Computed values

compound & space group & theory & enthalpy of formation [eV per atom] \\
\hline
InAl2Sb3 & I-4m2 & r2SCAN & -0.24 \\